DFT results

CdZnAsBr7 in P63mc | r2SCAN+D4 | mean atomic volume: 33.1 Å³ per atom
trigonal Ni2Ta6C3S6 in P-3m1, compare: mixture | DFT-PBEsol | electronic band gap from the PBE functional revised for solids (PBEsol): 0.00 eV
tetragonal K3VO4 in I-42m | DFT (r2SCAN) | ΔHf: -2.30 eV per atom
rhombohedral FrRbHfF6 in R3 | DFT-PBEsol | computed direct band gap: 6.85 eV
cubic WMnCo2 in Fm-3m | DFT (r2SCAN) | net spin moment: 1.67 μ_B/atom
tetragonal CsCuCd2Se3 in P42/mmc | a learned potential, on a structure that the potential relaxed and DFT didn't | MLIP-relaxed volume (no DFT relaxation): 27.78 Å³ per atom | ΔEf with both energy and relaxation from an ML potential instead of DFT: -0.772 eV per atom | MLP-predicted formation energy with respect to competing phases for a structure relaxed by the MLP only, without DFT: 59 meV per atom
monoclinic LaEuScZrO6 in Pc | DFT (r2SCAN) | mean atomic volume: 13.5 Å³ per atom
Ti4WSi3 in I4/mcm | DFT (r2SCAN) | ΔHf: -0.73 eV per atom